Relaxed structures from a DFT study of C at the coincidence interface of Cu(111) with two sheets of 2H-MoS2

They can include metastable forms and reference structures, such as a clean host or a free molecule. Learned potentials proposed many of the starting structures, and made any amorphous part.

A periodic cell (CCu114Mo24S48), relaxed in r2SCAN+rVV10 with the first 31 atoms held:
187
Lattice="-10.0695 4.3602 0 1.2587 -10.9005 0 0 0 24.2559" pbc="T T T"
Cu -2.632 -4.004 0.628
Cu -3.869 -6.248 0.667
Cu -1.297 -6.196 0.668
Cu -5.198 -4.065 0.668
Cu -0.071 -3.953 0.667
Cu -3.957 -1.812 0.667
Cu -1.402 -1.752 0.668
Cu 1.121 -10.512 0.813
Cu -2.593 -8.385 0.753
Cu -0.075 -8.361 0.813
Cu -6.429 -6.229 0.761
Cu -7.684 -4.04 0.813
Cu -8.876 -1.82 0.761
Cu -6.446 -1.847 0.753
Cu -7.65 0.378 0.776
Cu -5.177 0.36 0.776
Cu -2.661 0.397 0.761
Cu -6.398 2.511 0.776
Cu -8.927 2.58 0.753
S -2.632 -4.004 22.599
S -2.005 -9.454 22.706
S -7.037 -7.277 22.706
S -3.888 -6.867 22.655
S -0.783 -6.52 22.654
S -8.926 -4.731 22.714
S -5.735 -4.347 22.654
S -7.665 -1.823 22.706
S -4.483 -1.485 22.655
S -1.378 -1.145 22.654
S -9.595 0.699 22.655
S -6.408 1.083 22.722
Cu -2.604 -6.899 2.734
Cu -3.883 -4.742 2.691
Cu -1.369 -4.72 2.691
Cu -5.152 -2.582 2.734
Cu -2.645 -2.554 2.691
Cu -0.141 -2.534 2.734
Cu -1.363 -9.086 2.809
Cu -7.677 -6.904 2.809
Cu -5.132 -6.911 2.764
Cu -0.102 -6.896 2.783
Cu -6.401 -4.752 2.784
Cu -7.669 -2.565 2.809
Cu -8.936 -0.357 2.763
Cu -6.416 -0.387 2.782
Cu -3.899 -0.387 2.763
Cu -1.395 -0.367 2.783
Cu -7.678 1.823 2.782
Cu -5.133 1.81 2.782
Cu -8.926 -4.732 2.857
Cu -3.876 -7.635 4.804
Cu -1.371 -7.632 4.823
Cu -5.131 -5.459 4.81
Cu -2.63 -5.452 4.787
Cu -0.13 -5.448 4.808
Cu -6.402 -3.292 4.822
Cu -3.886 -3.292 4.787
Cu -1.387 -3.285 4.786
Cu -7.68 -1.102 4.821
Cu -5.153 -1.12 4.803
Cu -2.641 -1.123 4.808
Cu -0.128 -1.106 4.821
Cu -8.942 1.087 4.802
Cu -6.411 1.078 4.799
Cu -3.888 1.067 4.821
Cu -7.662 3.268 4.821
Cu -0.121 -9.835 4.855
Cu -7.657 -5.462 4.856
Cu -8.933 -3.273 4.856
Cu -7.675 0.349 6.835
Cu -5.151 0.344 6.836
Cu -6.408 2.532 6.837
Cu 1.143 -10.557 6.885
Cu -2.628 -8.367 6.863
Cu -0.122 -8.373 6.886
Cu -6.394 -6.187 6.881
Cu -3.882 -6.196 6.875
Cu -1.377 -6.187 6.881
Cu -7.668 -4.009 6.886
Cu -5.148 -4.015 6.882
Cu -2.636 -4.013 6.873
Cu -0.122 -4 6.873
Cu -8.942 -1.82 6.88
Cu -6.41 -1.842 6.862
Cu -3.903 -1.841 6.873
Cu -1.382 -1.836 6.879
Cu -2.64 0.33 6.879
Cu -8.937 2.532 6.861
Cu -1.383 -9.108 8.906
Cu -7.664 -6.924 8.905
Cu -5.133 -6.943 8.919
Cu -0.116 -6.913 8.938
Cu -6.407 -4.751 8.94
Cu -8.931 -4.741 8.908
Cu -7.674 -2.555 8.905
Cu -8.924 -0.354 8.915
Cu -6.415 -0.382 8.858
Cu -3.924 -0.39 8.916
Cu -1.387 -0.383 8.936
Cu -7.67 1.799 8.858
Cu -5.153 1.796 8.86
Cu -2.621 -6.95 8.969
Cu -3.933 -4.78 8.957
Cu -1.329 -4.754 8.954
Cu -5.186 -2.562 8.969
Cu -2.651 -2.512 8.954
Cu -0.105 -2.534 8.965
C -2.637 -4.013 10.175
Cu -6.413 1.068 10.843
Cu -0.115 -9.828 10.92
Cu -7.678 -5.471 10.923
Cu -8.93 -3.296 10.921
Cu -7.675 -1.085 10.895
Cu -3.918 1.055 10.896
Cu -7.648 3.236 10.898
Cu -3.874 -7.748 10.992
Cu -1.318 -7.721 11.001
Cu -5.19 -5.558 11.042
Cu -0.029 -5.456 11.037
Cu -6.505 -3.308 11.002
Cu -5.251 -1.08 10.99
Cu -2.695 -1.037 11.036
Cu -0.088 -1.024 10.997
Cu -8.857 1.137 10.985
Cu -2.587 -5.64 11.159
Cu -4.069 -3.246 11.161
Cu -1.253 -3.161 11.159
S -3.684 -8.694 13.296
S -0.555 -8.345 13.287
S -8.716 -6.571 13.285
S -5.539 -6.139 13.33
S -7.429 -3.626 13.288
S -9.392 -1.092 13.327
S -6.168 -0.743 13.295
S -3.029 -0.412 13.328
S -8.107 1.795 13.294
S -2.434 -5.801 13.404
S -4.288 -3.273 13.404
S -1.171 -2.932 13.401
Mo -2 -9.457 14.879
Mo -7.031 -7.267 14.878
Mo -3.893 -6.904 14.929
Mo -0.749 -6.553 14.929
Mo -8.924 -4.727 14.87
Mo -5.781 -4.355 14.931
Mo -7.67 -1.818 14.879
Mo -4.513 -1.456 14.928
Mo -1.361 -1.096 14.927
Mo -9.554 0.717 14.925
Mo -6.406 1.086 14.87
Mo -2.63 -4.001 14.987
S -3.68 -8.747 16.445
S -0.527 -8.389 16.444
S -8.693 -6.525 16.443
S -7.483 -3.628 16.445
S -6.215 -0.719 16.444
S -8.066 1.823 16.443
S -5.586 -6.185 16.471
S -2.42 -5.844 16.512
S -4.331 -3.26 16.512
S -1.138 -2.897 16.51
S -9.331 -1.107 16.468
S -3.043 -0.35 16.469
S -3.912 -6.929 19.522
S -0.73 -6.566 19.524
S -5.801 -4.372 19.524
S -2.632 -4.005 19.476
S -4.525 -1.434 19.522
S -1.365 -1.077 19.524
S -9.529 0.709 19.522
S -2.006 -9.441 19.553
S -7.047 -7.286 19.553
S -8.925 -4.732 19.566
S -7.653 -1.828 19.553
S -6.408 1.082 19.559
Mo -2.429 -5.818 21.044
Mo -4.303 -3.274 21.044
Mo -1.163 -2.923 21.044
Mo -3.687 -8.723 21.109
Mo -0.539 -8.362 21.115
Mo -8.716 -6.554 21.115
Mo -5.572 -6.182 21.088
Mo -7.452 -3.639 21.115
Mo -9.346 -1.102 21.088
Mo -6.191 -0.732 21.109
Mo -3.047 -0.37 21.088
Mo -8.088 1.801 21.109

A periodic cell (CCu114Mo24S48), relaxed in r2SCAN+rVV10 with the first 31 atoms held:
187
Lattice="-10.0695 4.3602 0 1.2587 -10.9005 0 0 0 24.2559" pbc="T T T"
Cu -2.632 -4.004 0.628
Cu -3.869 -6.248 0.667
Cu -1.297 -6.196 0.668
Cu -5.198 -4.065 0.668
Cu -0.071 -3.953 0.667
Cu -3.957 -1.812 0.667
Cu -1.402 -1.752 0.668
Cu 1.121 -10.512 0.813
Cu -2.593 -8.385 0.753
Cu -0.075 -8.361 0.813
Cu -6.429 -6.229 0.761
Cu -7.684 -4.04 0.813
Cu -8.876 -1.82 0.761
Cu -6.446 -1.847 0.753
Cu -7.65 0.378 0.776
Cu -5.177 0.36 0.776
Cu -2.661 0.397 0.761
Cu -6.398 2.511 0.776
Cu -8.927 2.58 0.753
S -2.632 -4.004 22.599
S -2.005 -9.454 22.706
S -7.037 -7.277 22.706
S -3.888 -6.867 22.655
S -0.783 -6.52 22.654
S -8.926 -4.731 22.714
S -5.735 -4.347 22.654
S -7.665 -1.823 22.706
S -4.483 -1.485 22.655
S -1.378 -1.145 22.654
S -9.595 0.699 22.655
S -6.408 1.083 22.722
Cu -2.607 -6.913 2.734
Cu -3.883 -4.758 2.692
Cu -1.371 -4.734 2.694
Cu -5.155 -2.596 2.732
Cu -2.647 -2.567 2.689
Cu -0.14 -2.548 2.732
Cu -1.363 -9.099 2.807
Cu -7.68 -6.921 2.807
Cu -5.135 -6.924 2.765
Cu -0.102 -6.909 2.784
Cu -6.401 -4.768 2.785
Cu -7.669 -2.581 2.807
Cu -8.936 -0.371 2.761
Cu -6.412 -0.402 2.781
Cu -3.898 -0.401 2.761
Cu -1.396 -0.382 2.788
Cu -7.677 1.805 2.784
Cu -5.134 1.8 2.784
Cu -8.928 -4.747 2.852
Cu -3.881 -7.66 4.808
Cu -1.377 -7.655 4.822
Cu -7.664 -5.495 4.85
Cu -5.135 -5.488 4.817
Cu -2.631 -5.479 4.791
Cu -0.127 -5.475 4.807
Cu -6.403 -3.323 4.82
Cu -3.888 -3.326 4.783
Cu -1.39 -3.312 4.783
Cu -5.148 -1.152 4.804
Cu -2.643 -1.154 4.812
Cu -7.677 -1.131 4.808
Cu -0.129 -1.134 4.824
Cu -6.409 1.047 4.801
Cu -3.889 1.04 4.814
Cu -8.945 1.059 4.804
Cu -7.664 3.236 4.817
Cu -0.126 -9.856 4.855
Cu -8.934 -3.304 4.854
Cu -6.407 -1.885 6.847
Cu -7.681 0.305 6.826
Cu -5.151 0.299 6.839
Cu -6.41 2.482 6.841
Cu 1.127 -10.596 6.885
Cu -2.628 -8.415 6.856
Cu -0.128 -8.403 6.886
Cu -6.411 -6.235 6.877
Cu -3.883 -6.23 6.87
Cu -1.372 -6.215 6.883
Cu -7.667 -4.059 6.885
Cu -5.149 -4.056 6.89
Cu -2.636 -4.051 6.893
Cu -0.135 -4.045 6.874
Cu -8.931 -1.865 6.867
Cu -3.897 -1.901 6.874
Cu -1.388 -1.886 6.879
Cu -2.647 0.288 6.873
Cu -8.94 2.492 6.858
Cu -6.42 -0.448 8.844
Cu -1.376 -9.168 8.905
Cu -7.681 -6.985 8.91
Cu -5.182 -7.015 8.909
Cu -2.574 -7.005 8.934
Cu -0.106 -6.949 8.935
Cu -8.936 -4.794 8.909
Cu -7.668 -2.613 8.894
Cu -0.13 -2.608 8.932
Cu -3.919 -0.468 8.901
Cu -1.403 -0.452 8.92
Cu -8.934 -0.419 8.893
Cu -7.678 1.73 8.856
Cu -5.147 1.72 8.888
Cu -6.431 -4.8 8.963
Cu -3.895 -4.759 8.975
Cu -1.356 -4.766 9.001
Cu -5.175 -2.627 8.959
Cu -2.65 -2.618 8.987
C -3.885 -6.296 10.159
Cu -0.135 -9.904 10.906
Cu -8.925 -3.348 10.917
Cu -7.675 -1.158 10.876
Cu -0.128 -1.137 10.948
Cu -3.883 0.934 10.898
Cu -8.905 1.045 10.923
Cu -6.426 0.951 10.855
Cu -7.692 3.122 10.937
Cu -1.289 -7.753 11.01
Cu -7.747 -5.559 10.957
Cu -0.025 -5.483 11.033
Cu -6.503 -3.358 11.012
Cu -5.226 -1.176 10.959
Cu -2.676 -1.154 11.002
Cu -3.846 -7.914 11.146
Cu -5.323 -5.548 11.15
Cu -3.96 -3.32 11.08
Cu -1.35 -3.274 11.066
Cu -2.479 -5.485 11.157
S -3.674 -8.546 13.339
S -0.555 -8.201 13.303
S -8.69 -6.411 13.277
S -7.414 -3.49 13.3
S -1.166 -2.808 13.346
S -9.37 -0.97 13.317
S -6.163 -0.607 13.283
S -3.026 -0.259 13.293
S -8.077 1.959 13.291
S -5.543 -6.004 13.382
S -2.412 -5.658 13.414
S -4.263 -3.165 13.369
Mo -1.989 -9.321 14.889
Mo -7.027 -7.129 14.898
Mo -0.734 -6.414 14.934
Mo -8.916 -4.587 14.874
Mo -5.767 -4.215 14.94
Mo -7.655 -1.683 14.879
Mo -4.496 -1.326 14.898
Mo -1.35 -0.959 14.895
Mo -9.539 0.857 14.898
Mo -6.395 1.223 14.874
Mo -3.88 -6.759 14.958
Mo -2.61 -3.863 14.969
S -8.703 -6.394 16.441
S -6.188 -0.592 16.434
S -3.028 -0.232 16.447
S -8.063 1.947 16.444
S -3.669 -8.616 16.459
S -0.517 -8.252 16.454
S -5.581 -6.044 16.492
S -2.397 -5.691 16.52
S -7.472 -3.489 16.452
S -4.305 -3.115 16.498
S -1.119 -2.755 16.48
S -9.315 -0.957 16.459
S -3.911 -6.926 19.523
S -0.73 -6.562 19.523
S -5.8 -4.366 19.525
S -2.632 -3.999 19.476
S -4.525 -1.43 19.523
S -1.365 -1.073 19.525
S -9.529 0.714 19.522
S -2.006 -9.437 19.552
S -7.048 -7.282 19.552
S -8.925 -4.728 19.566
S -7.652 -1.824 19.553
S -6.408 1.086 19.559
Mo -2.428 -5.814 21.043
Mo -4.302 -3.272 21.044
Mo -1.163 -2.92 21.044
Mo -3.686 -8.723 21.11
Mo -0.539 -8.36 21.115
Mo -8.715 -6.551 21.115
Mo -5.573 -6.18 21.088
Mo -7.452 -3.636 21.115
Mo -9.346 -1.1 21.087
Mo -6.192 -0.728 21.11
Mo -3.047 -0.365 21.088
Mo -8.087 1.804 21.109

A periodic cell (CCu114Mo24S48), relaxed in r2SCAN+rVV10 with the first 31 atoms held:
187
Lattice="-10.0695 4.3602 0 1.2587 -10.9005 0 0 0 24.2559" pbc="T T T"
Cu -2.632 -4.004 0.628
Cu -3.869 -6.248 0.667
Cu -1.297 -6.196 0.668
Cu -5.198 -4.065 0.668
Cu -0.071 -3.953 0.667
Cu -3.957 -1.812 0.667
Cu -1.402 -1.752 0.668
Cu 1.121 -10.512 0.813
Cu -2.593 -8.385 0.753
Cu -0.075 -8.361 0.813
Cu -6.429 -6.229 0.761
Cu -7.684 -4.04 0.813
Cu -8.876 -1.82 0.761
Cu -6.446 -1.847 0.753
Cu -7.65 0.378 0.776
Cu -5.177 0.36 0.776
Cu -2.661 0.397 0.761
Cu -6.398 2.511 0.776
Cu -8.927 2.58 0.753
S -2.632 -4.004 22.599
S -2.005 -9.454 22.706
S -7.037 -7.277 22.706
S -3.888 -6.867 22.655
S -0.783 -6.52 22.654
S -8.926 -4.731 22.714
S -5.735 -4.347 22.654
S -7.665 -1.823 22.706
S -4.483 -1.485 22.655
S -1.378 -1.145 22.654
S -9.595 0.699 22.655
S -6.408 1.083 22.722
Cu -2.619 -6.906 2.734
Cu -3.896 -4.748 2.692
Cu -1.381 -4.725 2.69
Cu -5.163 -2.588 2.734
Cu -2.66 -2.559 2.693
Cu -0.152 -2.541 2.729
Cu -1.375 -9.092 2.814
Cu -7.689 -6.916 2.808
Cu -5.144 -6.916 2.766
Cu -0.117 -6.904 2.784
Cu -6.413 -4.759 2.784
Cu -8.939 -4.742 2.849
Cu -7.679 -2.576 2.807
Cu -8.95 -0.369 2.759
Cu -6.426 -0.394 2.783
Cu -3.91 -0.391 2.762
Cu -1.407 -0.375 2.783
Cu -7.687 1.81 2.781
Cu -5.146 1.805 2.786
Cu -3.9 -7.646 4.808
Cu -1.402 -7.642 4.83
Cu -7.681 -5.482 4.847
Cu -5.158 -5.475 4.816
Cu -2.657 -5.463 4.785
Cu -0.158 -5.464 4.81
Cu -8.96 -3.293 4.845
Cu -6.424 -3.306 4.825
Cu -3.91 -3.306 4.791
Cu -1.413 -3.297 4.781
Cu -7.704 -1.119 4.81
Cu -5.172 -1.136 4.804
Cu -2.666 -1.132 4.81
Cu -0.153 -1.121 4.822
Cu -8.969 1.067 4.792
Cu -6.43 1.06 4.808
Cu -3.913 1.053 4.825
Cu -7.685 3.242 4.814
Cu -0.143 -9.844 4.855
Cu -7.71 0.326 6.825
Cu -8.976 2.499 6.842
Cu -6.437 2.51 6.847
Cu 1.105 -10.579 6.882
Cu -2.669 -8.389 6.869
Cu -0.165 -8.382 6.883
Cu -6.435 -6.232 6.87
Cu -3.915 -6.213 6.883
Cu -1.428 -6.194 6.886
Cu -7.711 -4.038 6.87
Cu -5.178 -4.04 6.876
Cu -2.668 -4.028 6.895
Cu -0.169 -4.028 6.859
Cu -6.448 -1.859 6.857
Cu -3.928 -1.863 6.882
Cu -1.426 -1.861 6.882
Cu -8.974 -1.847 6.867
Cu -5.182 0.316 6.85
Cu -2.673 0.318 6.882
Cu -7.719 1.763 8.843
Cu -1.436 -9.127 8.909
Cu -7.715 -6.981 8.896
Cu -5.178 -6.986 8.947
Cu -0.181 -6.921 8.917
Cu -8.993 -4.775 8.903
Cu -6.505 -4.818 8.908
Cu -7.74 -2.586 8.913
Cu -5.214 -2.559 8.948
Cu -0.173 -2.586 8.92
Cu -8.984 -0.39 8.88
Cu -6.47 -0.413 8.867
Cu -3.957 -0.42 8.932
Cu -1.438 -0.417 8.929
Cu -5.197 1.764 8.88
Cu -2.671 -6.956 8.964
Cu -3.889 -4.8 8.973
Cu -1.415 -4.747 8.985
Cu -2.672 -2.572 9.002
C -5.24 -4.078 10.16
Cu -0.182 -9.842 10.916
Cu -7.775 -5.562 10.946
Cu -9.047 -3.321 10.908
Cu -7.774 -1.109 10.897
Cu -0.166 -1.109 10.944
Cu -6.48 1.019 10.851
Cu -3.96 1.023 10.915
Cu -8.962 1.068 10.906
Cu -7.724 3.134 10.924
Cu -3.906 -7.781 11.004
Cu -1.406 -7.704 10.973
Cu -0.127 -5.464 10.996
Cu -5.291 -1.104 11.015
Cu -2.701 -1.064 11.04
Cu -2.612 -5.533 11.079
Cu -6.664 -3.311 11.145
Cu -1.374 -3.251 11.065
Cu -5.213 -5.699 11.152
Cu -3.855 -3.235 11.158
S -3.559 -8.619 13.294
S -0.424 -8.275 13.274
S -8.577 -6.47 13.288
S -7.295 -3.549 13.339
S -9.245 -1.022 13.296
S -6.032 -0.683 13.306
S -2.913 -0.332 13.317
S -7.969 1.897 13.282
S -5.423 -6.073 13.378
S -2.329 -5.718 13.368
S -4.145 -3.202 13.418
S -1.06 -2.868 13.351
Mo -1.873 -9.38 14.878
Mo -6.912 -7.19 14.894
Mo -3.766 -6.832 14.933
Mo -0.628 -6.474 14.899
Mo -8.801 -4.65 14.882
Mo -7.542 -1.741 14.889
Mo -4.379 -1.38 14.935
Mo -1.236 -1.022 14.903
Mo -9.428 0.794 14.893
Mo -6.279 1.16 14.864
Mo -5.645 -4.278 14.96
Mo -2.498 -3.929 14.973
S -3.554 -8.677 16.444
S -0.411 -8.298 16.437
S -8.585 -6.456 16.447
S -9.221 -1.022 16.447
S -6.086 -0.639 16.45
S -7.949 1.884 16.434
S -5.456 -6.119 16.489
S -2.284 -5.769 16.498
S -7.361 -3.549 16.464
S -4.183 -3.183 16.522
S -1.004 -2.822 16.483
S -2.905 -0.275 16.461
S -3.908 -6.928 19.522
S -0.726 -6.564 19.526
S -5.798 -4.37 19.525
S -2.628 -4.003 19.476
S -4.522 -1.432 19.522
S -1.362 -1.076 19.525
S -9.525 0.711 19.523
S -2.003 -9.439 19.553
S -7.045 -7.284 19.552
S -8.922 -4.73 19.565
S -7.649 -1.827 19.552
S -6.405 1.084 19.559
Mo -2.428 -5.816 21.044
Mo -4.3 -3.272 21.043
Mo -1.161 -2.922 21.044
Mo -3.684 -8.723 21.11
Mo -0.536 -8.362 21.115
Mo -8.713 -6.552 21.115
Mo -5.571 -6.182 21.088
Mo -7.451 -3.637 21.115
Mo -9.342 -1.102 21.088
Mo -6.19 -0.731 21.109
Mo -3.045 -0.368 21.088
Mo -8.085 1.804 21.109

A periodic cell (CCu114Mo24S48), relaxed in r2SCAN+rVV10 with the first 31 atoms held:
187
Lattice="-10.0695 4.3602 0 1.2587 -10.9005 0 0 0 24.2559" pbc="T T T"
Cu -2.632 -4.004 0.628
Cu -3.869 -6.248 0.667
Cu -1.297 -6.196 0.668
Cu -5.198 -4.065 0.668
Cu -0.071 -3.953 0.667
Cu -3.957 -1.812 0.667
Cu -1.402 -1.752 0.668
Cu 1.121 -10.512 0.813
Cu -2.593 -8.385 0.753
Cu -0.075 -8.361 0.813
Cu -6.429 -6.229 0.761
Cu -7.684 -4.04 0.813
Cu -8.876 -1.82 0.761
Cu -6.446 -1.847 0.753
Cu -7.65 0.378 0.776
Cu -5.177 0.36 0.776
Cu -2.661 0.397 0.761
Cu -6.398 2.511 0.776
Cu -8.927 2.58 0.753
S -2.632 -4.004 22.599
S -2.005 -9.454 22.706
S -7.037 -7.277 22.706
S -3.888 -6.867 22.655
S -0.783 -6.52 22.654
S -8.926 -4.731 22.714
S -5.735 -4.347 22.654
S -7.665 -1.823 22.706
S -4.483 -1.485 22.655
S -1.378 -1.145 22.654
S -9.595 0.699 22.655
S -6.408 1.083 22.722
Cu -2.609 -6.907 2.731
Cu -3.889 -4.745 2.689
Cu -1.374 -4.72 2.687
Cu -5.16 -2.58 2.73
Cu -2.649 -2.552 2.689
Cu -0.139 -2.53 2.73
Cu -1.365 -9.093 2.814
Cu -7.679 -6.901 2.814
Cu -5.136 -6.918 2.763
Cu -0.112 -6.898 2.791
Cu -6.405 -4.752 2.782
Cu -7.679 -2.563 2.806
Cu -8.946 -0.359 2.768
Cu -6.425 -0.386 2.782
Cu -3.902 -0.388 2.761
Cu -1.394 -0.365 2.783
Cu -7.682 1.82 2.783
Cu -5.137 1.806 2.789
Cu -8.926 -4.729 2.857
Cu -3.884 -7.639 4.814
Cu -1.382 -7.642 4.832
Cu -5.145 -5.478 4.803
Cu -2.632 -5.47 4.773
Cu -0.143 -5.45 4.823
Cu -6.424 -3.287 4.811
Cu -3.893 -3.295 4.759
Cu -1.377 -3.282 4.773
Cu -7.691 -1.101 4.823
Cu -5.167 -1.109 4.795
Cu -2.634 -1.112 4.803
Cu -0.13 -1.106 4.83
Cu -8.946 1.083 4.807
Cu -6.418 1.08 4.808
Cu -3.893 1.063 4.829
Cu -7.673 3.258 4.822
Cu -0.119 -9.828 4.86
Cu -7.663 -5.461 4.863
Cu -8.947 -3.27 4.86
Cu -5.231 -4.059 6.838
Cu -2.57 -4.059 6.832
Cu -3.902 -1.771 6.833
Cu -7.679 0.348 6.849
Cu 1.121 -10.567 6.899
Cu -2.641 -8.359 6.877
Cu -0.132 -8.368 6.899
Cu -6.427 -6.215 6.891
Cu -3.894 -6.207 6.9
Cu -1.376 -6.199 6.9
Cu -7.698 -4.024 6.896
Cu -0.118 -4.014 6.889
Cu -8.94 -1.826 6.892
Cu -6.434 -1.833 6.873
Cu -1.378 -1.836 6.906
Cu -5.164 0.359 6.853
Cu -2.646 0.356 6.894
Cu -8.953 2.515 6.868
Cu -6.423 2.535 6.851
C -3.897 -3.307 7.959
Cu -1.397 -9.101 8.928
Cu -5.154 -6.951 8.946
Cu -7.688 -6.939 8.919
Cu -8.947 -4.749 8.928
Cu -7.698 -2.568 8.928
Cu -8.946 -0.363 8.929
Cu -6.436 -0.375 8.889
Cu -7.688 1.795 8.875
Cu -5.165 1.799 8.88
Cu -2.628 -6.936 8.985
Cu -0.134 -6.904 8.955
Cu -6.429 -4.777 8.978
Cu -1.369 -4.739 9.032
Cu -0.122 -2.556 8.981
Cu -3.935 -0.379 8.963
Cu -1.405 -0.381 8.965
Cu -3.901 -4.819 9.135
Cu -5.24 -2.547 9.095
Cu -2.606 -2.532 9.137
Cu -0.15 -9.813 10.945
Cu -7.714 -5.51 10.945
Cu -8.941 -3.304 10.936
Cu -7.683 -1.101 10.905
Cu -6.431 1.079 10.864
Cu -3.941 1.081 10.928
Cu -7.682 3.22 10.918
Cu -3.881 -7.705 10.985
Cu -1.34 -7.676 11.003
Cu -0.056 -5.449 11.042
Cu -0.143 -1.07 10.995
Cu -8.895 1.11 10.985
Cu -5.192 -5.564 11.093
Cu -2.589 -5.515 11.119
Cu -6.502 -3.347 11.059
Cu -1.355 -3.249 11.124
Cu -5.255 -1.086 11.059
Cu -2.713 -1.043 11.094
Cu -3.954 -3.308 11.162
S -3.636 -8.717 13.295
S -0.513 -8.365 13.283
S -8.674 -6.582 13.288
S -5.504 -6.156 13.335
S -7.381 -3.638 13.298
S -9.348 -1.109 13.318
S -6.12 -0.766 13.302
S -2.988 -0.426 13.338
S -8.067 1.783 13.287
S -2.398 -5.804 13.379
S -4.236 -3.295 13.399
S -1.145 -2.955 13.379
Mo -1.958 -9.471 14.883
Mo -6.994 -7.284 14.879
Mo -3.851 -6.923 14.92
Mo -0.71 -6.566 14.917
Mo -8.882 -4.742 14.871
Mo -5.734 -4.368 14.935
Mo -7.631 -1.833 14.883
Mo -4.469 -1.479 14.934
Mo -1.318 -1.113 14.924
Mo -9.516 0.7 14.913
Mo -6.364 1.069 14.865
Mo -2.593 -4.018 14.979
S -3.641 -8.762 16.442
S -0.486 -8.398 16.442
S -8.653 -6.541 16.444
S -7.441 -3.642 16.447
S -6.174 -0.733 16.445
S -8.029 1.803 16.437
S -5.541 -6.205 16.467
S -2.38 -5.862 16.501
S -4.285 -3.28 16.518
S -1.096 -2.917 16.501
S -9.299 -1.119 16.461
S -2.998 -0.368 16.469
S -3.91 -6.93 19.522
S -0.729 -6.566 19.524
S -5.8 -4.372 19.525
S -2.63 -4.006 19.477
S -4.524 -1.434 19.523
S -1.364 -1.078 19.524
S -9.528 0.709 19.522
S -2.005 -9.441 19.552
S -7.047 -7.286 19.553
S -8.924 -4.732 19.566
S -7.651 -1.829 19.552
S -6.407 1.082 19.559
Mo -2.428 -5.819 21.044
Mo -4.302 -3.274 21.043
Mo -1.162 -2.923 21.044
Mo -3.686 -8.723 21.109
Mo -0.538 -8.363 21.114
Mo -8.715 -6.554 21.115
Mo -5.572 -6.183 21.088
Mo -7.452 -3.639 21.116
Mo -9.344 -1.103 21.087
Mo -6.191 -0.732 21.11
Mo -3.046 -0.369 21.088
Mo -8.086 1.801 21.109
